Simulation summary

With MACE-MPA-0 (machine-learned potential), we obtain for Ba3SrSi2O8 (No. 38) a lowest optical phonon frequency at Γ (imaginary shown as negative) of -205.7 1/cm.
With MACE-MPA-0 (machine-learned potential), we obtain for Y4PdAu2Zn (No. 166) a lowest optical phonon frequency at Γ (imaginary shown as negative) of 42.64 1/cm.
With PET-OMAD-S (machine-learned potential), we obtain for InGaAl2BAs5 (No. 8) a lowest optical phonon frequency at Γ (imaginary shown as negative) of 47.34 1/cm.
With MACE-MPA-0 (machine-learned potential), we obtain for Ba4AsBr5 (Immm) a lowest optical phonon frequency at Γ (imaginary shown as negative) of 30.28 1/cm.
Calculations on Pd5Cu2Sb (No. 139) with PET-OMat-S (machine-learned potential) yield a lowest optical phonon frequency at Γ (imaginary shown as negative) of 93.69 1/cm.
Calculations on Sr2MoCdO6 (No. 225) with DFT (PBEsol) yield a lowest optical phonon frequency at Γ (imaginary shown as negative) of -192.9 1/cm.
With MACE-MPA-0 (machine-learned potential), we obtain for TiNi6Bi (No. 123) a lowest optical phonon frequency at Γ (imaginary shown as negative) of 83.77 1/cm.
Calculations on SrPt2P2 (No. 139) with HSE06 hybrid DFT yield a lowest optical phonon frequency at Γ (imaginary shown as negative) of -33.94 1/cm.
Calculations on Sr3Mg2P4 (No. 12) with MACE-MPA-0 (machine-learned potential) yield a lowest optical phonon frequency at Γ (imaginary shown as negative) of 72.28 1/cm.
With PET-OMAD-S (machine-learned potential), we obtain for Ca2Ir4ZnPb3 (No. 115) a lowest optical phonon frequency at Γ (imaginary shown as negative) of 22.23 1/cm.
Calculations on KCuC2 (No. 123) with DFT (PBEsol) yield a lowest optical phonon frequency at Γ (imaginary shown as negative) of 63.08 1/cm, an onset of the high-absorption region (α ≥ 10/μm) of 2.057 eV, a R at 589 nm of 25.55 %, a 589 nm refractive index of 2.882, an Im(ñ) at 589 nm of 0.645 and a 193 nm refractive index of 1.628.
Calculations on Mg3S2Te (No. 71) with PET-OMAD-S (machine-learned potential) yield a lowest optical phonon frequency at Γ (imaginary shown as negative) of 52.25 1/cm.